Calculated properties

Ta₉S₁₆ [P6₃mc]
functional: r2SCAN+rVV10
cell volume per atom: 18.6 Å³ per atom

Sc₃BiGe₆Se₁₂ [C2/m]
functional: r2SCAN+rVV10
cell volume per atom: 24.4 Å³ per atom

AlCo₃Fe₅Zr₃ [R3m]
functional: DFT-r2SCAN
cell volume per atom: 14.0 Å³ per atom

Ni₄O₅H₃F [P2/m]
functional: r2SCAN+U
cell volume per atom: 8.5 Å³ per atom